[ωB97M-V/SMD//B3LYP-D4] first transition state in the aqueous cleavage of the Si-O bond of Si(OSi(OH)3)F2-OSi(OH)3 (a cluster model of SiO2) by HF with H3O⁺, 3 further explicit waters, etchant at 1 mol/L, its parts already together, associative path; at this point: Si-F forms and H transfer: Si(central)–O(leaving) Wiberg index = 0.72, intrinsic atomic orbital partial charge on the central silicon atom = 2.04 e, IAO-derived partial atomic charge on the O being displaced = -1.01 e, forming-bond Si–F Wiberg index = 0.20
[r2SCAN-D4//ωB97X-D3(BJ)] dissociative attachment (e + CrI → Cr + I⁻, gas phase) (remark: not checked against measurements): reaction threshold energy from thermochemistry at 0 K = -0.41 eV
[r2SCAN+rVV10] wurtzite GaN with Lu on 16.7% of the cation sites, (0001) film at 0% biaxial strain, one quasi-random Ga40Lu8N48 cell, lowest unconstrained path found for polarization reversal in 48 formula units (remark: not checked against measurements): polarisation switching barrier = 101.7 meV per formula unit
[scalar-relativistic CCSD(T)] pair of neutral F and As atoms in vacuum, lowest-energy electronic solution found, vs. two non-interacting atoms (remark: not checked against measurements): interaction energy ΔE_int at 1.1 Å = 19.27 eV, interaction energy ΔE_int at 1.2 Å = 8.542 eV, interaction energy ΔE_int at 1.3 Å = 2.418 eV, interaction energy ΔE_int at 1.4 Å = -1.003 eV, interaction energy ΔE_int at 1.5 Å = -2.829 eV
[ωB97M-V/SMD//B3LYP-D4] first transition state in the aqueous cleavage of the Ge-O bond of Ge(OH)3-OH by HCl, 3 further explicit waters, etchant at 1 mol/L, its parts already together, associative path; at this point: Ge-Cl forms: Ge(central)–O(leaving) Wiberg index = 0.78, intrinsic atomic orbital partial charge on the central germanium atom = 1.70 e, IAO-derived partial atomic charge on the O being displaced = -0.86 e, forming-bond Ge–Cl Wiberg index = 0.27
[r2SCAN+rVV10] bare AlN(0001) with a (2×2) Al adatom reconstruction, reaction SiH4(g) → SiH3* + H* (dissociative adsorption; SiH3 goes to the Al adatom and H to the Al rest atom) at an adatom and the nearest rest atom (bare Al and bare Al), slab area 1.00 nm² per cell (remark: its k-points omit Γ, so the gap may be too wide): theoretical energy gap of the unreacted thin slab including surface states = 1.51 eV
[DD-PBE0 on r2SCAN geometries] excess Cd atom in non-crystalline Al2O3, E_F = E_CBM − E_g/2 (remark: not checked against measurements; a learned potential made the glass): thermodynamically stable charge state = 2 e
[transition-state theory on r2SCAN+rVV10] hydrogenated amorphous silicon nitride (SiN:H) with 20% H (modelled as Si44N62H26), one N2 molecule, at one cell's bottleneck, in a ring of 7 Si and 7 N atoms, centred 1.82 Å from the nearest atom of the undisturbed glass, closest contact N to H 2.21 Å (remark: not checked against measurements; the glass is a bond-switching model; for the intact gas, which may also react with the glass; uncertain by an order of magnitude or more; a real film may be far more permeable): log10(P in mol/m/s/Pa) for the given cell, dilute-gas regime, 25 °C = -65.2, log10(P in mol/m/s/Pa) for the given cell, dilute-gas regime, 200 °C = -46.9, log10(P in mol/m/s/Pa) for the given cell, dilute-gas regime, 400 °C = -37.5
[r2SCAN-D4//ωB97X-D3(BJ)] gas-phase dissociative electron attachment e⁻ + Ni(EtCp)2 → Ni(EtCp)⁻ + EtCp (remark: not checked against measurements; a ground state's spin is unsure): reaction threshold energy from thermochemistry at 0 K = 2.94 eV
[LAK + a wind-force scattering model] niobium disilicide (P6222, hexagonal), exchange of a host Si atom with a neighboring Si vacancy, hop length 2.64 Å, hop vector (0.32, 0.63, 0) in units of the lattice vectors a, b, c (remark: the same calculation in r2SCAN missed its lab check; the calculated sign isn't robust; its sign is often wrong in transition metals): electromigration wind-force coefficient K, Z*_wind × ρ, with j parallel to the jump vector (negative = force in the direction of electron flow) = 17 μΩ·cm
[r2SCAN] InP:Sn (F-43m, N_Sn = 6.1×10²⁰ cm⁻³, 3.12% of In sites), neutral dopant repeated periodically, cell clamped at the dopant-free r2SCAN+rVV10 lattice, SO coupling ignored (remark: not checked against measurements): ratio of doped to pristine band group velocity at the Fermi level, with supercell folding corrected for = 0.96, unfolded spectral weight at the Fermi level = 95 %, Sn character of the band at the Fermi surface = 5.4 %, projected weight of the undoped band on the atom to be replaced, at the Fermi surface = 1.9 %
[r2SCAN] amorphous form of InGaZnO4, In atom (bonded to 6 O; 3.93 Å from the defect) at interstitial H (charge -1; as H on metal; nearest metals Ga at 1.6 Å, Zn at 1.8 Å, Zn at 2.9 Å, Zn at 3.2 Å and Zn at 3.3 Å) (remark: not checked against measurements; a learned potential made the glass; the structure isn't a minimum in HSE06; usually not the lowest form at this charge; without the cell's charged background, about 0.2 eV higher per unit of positive charge; with the core hole its sign may differ): initial-state In 1s core-level binding energy shift relative to the In average in the defect-free film = -0.09 eV, In 1s BE shift (initial state only, same atom, defective minus pristine) = -0.18 eV